{"formula": "AuBa2Zn3", "sg": "Fmmm", "case": "Cd dopant on an Au site, 1 of 4 replaced", "xc": "PBEsol", "density of states within about 0.4 eV of the Fermi level [states/eV per atom]": 0.705}
{"formula": "InPd2Yb2", "sg": "P4/mbm", "case": "neutral vacant Yb site, periodic cell with 40 atoms", "xc": "MVS", "remark": "doubtful", "density of states within about 0.4 eV of the Fermi level [states/eV per atom]": 0.417}
{"formula": "AlHf2Nb", "sg": "P4/mmm", "case": "neutral vacant Al site, periodic cell with 32 atoms", "xc": "r²SCAN", "density of states within about 0.4 eV of the Fermi level [states/eV per atom]": 0.921}
{"formula": "Mg2ScZn", "sg": "P4mm", "xc": "BEEF-vdW", "density of states within about 0.4 eV of the Fermi level [states/eV per atom]": 0.714}
{"formula": "BaCu4P2", "sg": "R-3m", "case": "Zn dopant on a Cu site (6-fold site), 1 of 16 replaced", "xc": "PBEsol", "density of states within about 0.4 eV of the Fermi level [states/eV per atom]": 0.261}
{"formula": "HfNb2Mo3N6", "sg": "P312", "case": "W substituting for Nb (site 2 of 2), 1 in 6", "xc": "MS1", "density of states within about 0.4 eV of the Fermi level [states/eV per atom]": 0.381}
{"formula": "NbSeTi", "sg": "P4/nmm", "xc": "HSE06+D3(BJ)", "density of states within about 0.4 eV of the Fermi level [states/eV per atom]": 0.452}
{"formula": "Cu4Al", "sg": "P213", "xc": "optB88-vdW", "density of states within about 0.4 eV of the Fermi level [states/eV per atom]": 0.298}